First-principles data

At the DFT-PBEsol level, oxygen-site nitrogen in cubic antiperovskite Ba3SnO (sublattice concentration 1/8) (remark: doubtful) shows an energy of substitution of 4.02 eV. At the HSEsol level, a (010)-oriented surface of NbW4Mo [Amm2, no. 38] (film 9.5 angstroms in thickness) (remark: doubtful: it includes the strain energy of another functional's geometry) shows a specific surface energy of 4.36 J/m². At the DFT-r2SCAN level, a (10-10) surface slab of ZrAuIn (around 12 Å in thickness, indices relative to the ordered structure's axes, outermost Au exchanged for Ag) shows an average DOS within approximately ±0.2 eV of the Fermi level of 0.740 states/eV per atom. At the DFT-r2SCAN level, a (11-20)-oriented surface of ScAuIn [P-6m2, no. 187] (film 9.3 angstroms in thickness) shows an average nearest-neighbor distance of 2.815 Å, a film thickness (nucleus to nucleus) of 8.020 Å and a minimum interatomic distance of 2.699 Å. At the r2SCAN+rVV10 level, HfZrSe6 [P-1, no. 2] shows a directionally averaged hole effective mass (harmonic mean) of 0.558 mₑ and an enthalpy of mixing ΔH_mix from the P21/m end members HfSe3 and ZrSe3 of -0.051 meV/atom. At the vdW-DF level, zinc-site aluminum in LaIrZn [P31m, no. 157] (sublattice concentration 1/9) (remark: doubtful: it includes the strain energy of another functional's geometry) shows an energy of substitution of -0.62 eV. According to DFT-HSE06, Mg3Au [P31m, no. 157] has an average DOS within approximately ±0.4 eV of the Fermi level of 0.245 states/eV per atom. At the rev-vdW-DF2 level, a neutral Mo vacancy in Mo2GaB [P63/mmc] (32-atom cell) shows an average DOS within approximately ±0.4 eV of the Fermi level of 0.447 states/eV per atom. According to DFT-r2SCAN, Nb2Co2GaAs [I-42d, no. 122] has a cell volume per atom of 15.2 Å3/atom. According to DFT-r2SCAN, nickel-site beryllium in BaNiO3 [P6_3mc, no. 186] (sublattice concentration 1/6) has a total spin moment ms of the cell of 2.001 μ_B and a maximum site-projected spin moment of 0.477 μ_B. According to HSEsol, a (100)-oriented surface of Sr5S4Se [C2/m, no. 12] (film 6.1 angstroms in thickness) has a calculated minimum direct band gap of 1.409 eV. At the vdW-DF2 level, the neutral nickel vacancy (4-fold site) in Pt2Ni3B2 [C2/m, no. 12] (cell size N_atoms = 35) shows an average DOS within approximately ±0.4 eV of the Fermi level of 0.561 states/eV per atom. According to DFT-PBEsol, BeCdHgS3 [P3m1, no. 156] has an enthalpy of formation of -0.53 eV atom⁻¹. At the DFT-r2SCAN level, oxygen-site sulfur (site 2 of 3) in huntite (CaMg3C4O12) (sublattice concentration 1/24) shows a calculated maximum gap around the Fermi energy of 3.920 eV and a calculated HOMO-LUMO gap of 3.920 eV. According to DFT-PBEsol, a (11-20)-oriented surface of BaTaRhO6 [P312, no. 149] (film 5.3 angstroms in thickness) has a CBM depth below vacuum of 5.43 eV. According to DFT-HSE06, CuInTeS [Cc, no. 9] has an enthalpy of formation of -0.50 eV atom⁻¹.